Calculated properties

With PBEsol+U+D4, we obtain for LuAlO3 (R-3c) a computed band gap of 5.17 eV.
With r²SCAN, we obtain for LiLu2TaO6 (P21/c) a mean distance from the Lu site to its 8 nearest neighbours of 2.424 Å.
Calculations on Rh2PtCu3 (Amm2) (shear strain of +6.75% between the [100] and [010] directions) with PET-MAD-S 1.6 (machine-learned potential) (remark: without LO-TO splitting) yield a top optical phonon of 253 cm-1.
Calculations on Ba3GeO (Imma) with DFT-LDA (remark: doubtful: it includes the strain energy of another functional's geometry) yield an energy of formation of -1.52 eV/atom.
With r²SCAN, we obtain for Ga2SiS (I-42d) (+2% strain applied along the [100] axis) a lattice constant c of 11.18 Å, a density of 3.824 g/cm³, a mean distance to the nearest neighbour of 2.396 Å, a shortest distance from S to its first shell of neighbours of 2.444 Å, a longest distance from S to its first shell of neighbours of 2.457 Å and a mean transverse strain of -0.641 %.
Calculations on TiPt6Pd (P4/mmm) (-1% biaxial strain in the (001) plane) with MACE-MPA-0 (machine-learned potential) (remark: without LO-TO splitting) yield a top optical phonon of 195 cm-1.
With r²SCAN, we obtain for YGa4N5 (I4/m) (at the lattice parameters of ScGa4N5) a lowest optical phonon at the zone centre (negative if imaginary) of -124.2 cm⁻¹, a mean electronic relative permittivity of 7.571 and a long-wavelength refractive index (mean over directions) of 2.752.
With r²SCAN, we obtain for HfMoC (Fmmm) a density of states within about 0.2 eV of the Fermi level of 0.501 states/eV per atom, a Drude plasma energy (mean over directions) of 4.304 eV and a resistivity times mean free path, ρλ (mean over directions) of 12.20 10⁻¹⁶ Ω m².
Calculations on Sc2GaAlN4 (P4/mmm) (-2.4% biaxial strain in the (001) plane) with LAK yield a computed band gap of 1.10 eV.
With r²SCAN, we obtain for YAlO3 (Imma) (remark: doubtful) a hole mass (harmonic mean over directions) of 1.023 m_e.
Calculations on CuPbBi (F-43m) (pressurized to 3 GPa) with WC yield a density of states within about 0.2 eV of the Fermi level of 0.336 states/eV per atom and a mean Fermi velocity of 6.055 10⁵ m/s.
With PBEsol+SOC, we obtain for FePt2Cd (P4/mmm) a net moment of 0.89 μB/atom.
Calculations on ZnSnF6 (R-3) with HSE yield a computed smallest direct gap of 4.137 eV.
With TM, we obtain for SrO2 (Cmcm) (on the lattice of CaO2) (remark: doubtful: it relaxed to a cell whose proportions differ from the given one's by over 8%) a computed band gap of 2.54 eV.
With r²SCAN, we obtain for TiRhSi (P63/mmc) a density of 7.096 g/cm³, a mean distance to the nearest neighbour of 2.528 Å, a lattice constant a of 4.257 Å, a lattice constant c of 5.334 Å and a mean distance from the Si site to its 11 nearest neighbours of 2.680 Å.
Calculations on LiYSSe (R3m) with r²SCAN yield an energy of formation of -2.06 eV/atom.
Calculations on CdAlAsSe (R3m) with GGA-PBEsol yield an elastic constant C33 of 116.9 GPa, an elastic constant C44 of 22.57 GPa, a Poisson's ratio (Hill average) of 0.314, a longitudinal speed of sound in a polycrystal of 4.460 km/s, a transverse speed of sound in a polycrystal of 2.321 km/s and an elastic Debye temperature of 263.9 K.
Calculations on In3B4P6As (R3m) with PET-OMat-S (machine-learned potential) yield a volume of 17.5 Å³/atom.
With GGA-PBEsol, we obtain for Y2LiSi2 (P4/mbm) (at the lattice parameters of Y2IrSi2) (remark: doubtful) a density of states within about 0.2 eV of the Fermi level of 0.487 states/eV per atom.
Calculations on MgZn4SeTe4 (R3m) (at 1 GPa) with PET-MAD-S 1.6 (machine-learned potential) yield a volume of 27.7 Å³/atom.
Calculations on BaSrMgMoO6 (F-43m) (pressurized to 5 GPa) with r²SCAN yield a lattice constant a of 7.914 Å, a density of 5.912 g/cm³, a mean distance to the nearest neighbour of 2.101 Å, a shortest distance from Mo to its first shell of neighbours of 1.910 Å, a longest distance from Mo to its first shell of neighbours of 1.910 Å and a change in volume of -3.273 %.
With WC, we obtain for ScYAl2N4 (P2/m) (remark: doubtful) a mean electron mass of 0.35 m_e.
With PET-MAD-S 1.6 (machine-learned potential), we obtain for YCu3Ga2 (Cmmm) a shear modulus (Hill average) of 62.27 GPa, a Young's modulus (Hill average) of 156.1 GPa, a Poisson's ratio (Hill average) of 0.253, a longitudinal speed of sound in a polycrystal of 5.007 km/s, a transverse speed of sound in a polycrystal of 2.879 km/s and an elastic Debye temperature of 382.3 K.
With PBE0, we obtain for Sc2InAlN4 (Pm) a computed band gap of 3.73 eV.
With PET-OMat-S (machine-learned potential), we obtain for ScGaAl2N4 (P3m1) (pressurized to 1.5 GPa) a mean lattice thermal conductivity at 300 K of 65.07 W/(m K), a lattice thermal conductivity across the c axis at 300 K of 82.58 W/(m K), a lattice thermal conductivity along the c axis at 300 K of 30.06 W/(m K) and a mean lattice thermal conductivity at 300 K with a single isotope of each element of 66.48 W/(m K).
With r²SCAN, we obtain for V3WSi2 (Fmm2) (at the lattice parameters of Ta3WSi2) (remark: doubtful) an electron-phonon coupling constant λ of 1.079 and an electrons' mean free path at 300 K of 1.175 nm.
With GGA-PBEsol, we obtain for D022 TiAl3 (I4/mmm) a resistivity times mean free path, ρλ (in the basal plane) of 14.09 10⁻¹⁶ Ω m² and a resistivity times mean free path, ρλ (along c) of 15.17 10⁻¹⁶ Ω m².
With GGA-PBEsol, we obtain for ordered Ga0.75Al0.25As (P3m1) a lowest optical phonon at the zone centre (negative if imaginary) of 47.72 cm⁻¹, a mean lattice thermal conductivity at 300 K of 28.93 W/(m K), a lattice thermal conductivity across the c axis at 300 K of 31.28 W/(m K) and a mean lattice thermal conductivity at 300 K with a single isotope of each element of 29.32 W/(m K).
Calculations on SrIrGe3 (I4mm) (on the lattice of SrNiGe3) with GGA-PBEsol yield a phonon-limited resistivity at 300 K of 21.5 μΩ cm.
With HSE, we obtain for Zn3HgSSe2Te (Pmm2) an energy of mixing from Hg4SSe2Te and Zn4SSe2Te in the Pmm2 structure of 11.97 meV/atom.
With GGA-PBEsol, we obtain for Ga3AsSb2 (P-4m2) a volume of 26.5 Å³/atom.
Calculations on Zr2AuZn (P4/mmm) with GGA-PBEsol (remark: without LO-TO splitting) yield a top optical phonon of 187 cm-1.